compound & symmetry & theory & frequency of the most intense IR-active phonon [1/cm] & intensity of the strongest IR band [km/mol] & total infrared intensity [km/mol] & largest ω$_{LO}$ among the polar modes [1/cm] \\
\hline
BaCaAuSb & F$\bar{4}$3m, #216 & r2SCAN+rVV10 and r2SCAN & 116 & 874 & 1305 & 157 \\
Ag$_2$ZnIn$_2$S$_5$ & Cm, #8 & r2SCAN & 276 & 426 & 2662 & 354 \\
MgBeSi$_2$P$_4$ & I$\bar{4}$, #82 & r2SCAN & 496 & 2093 & 3581 & 543 \\
Sr$_2$Bi$_2$O$_7$ & Imma, #74 & r2SCAN & 348 & 1152 & 8196 & 645 \\
Na$_3$Rh(NO$_2$)$_6$ & R$\bar{3}$m, #166 & r2SCAN & 1462 & 3652 & 8959 & 1538 \\
SrSO$_3$ & P2$_1$/m, #11 & r2SCAN & 907 & 796 & 2503 & 1028 \\
Al$_9$CrO$_{12}$(BO$_3$)$_2$ & P1, #1 & r2SCAN+U and HSE06 & 1278 & 1495 & 23697 & 1433 \\
ZrTiS$_6$ & Pm, #6 & r2SCAN+rVV10 and r2SCAN & 256 & 1497 & 2389 & 575 \\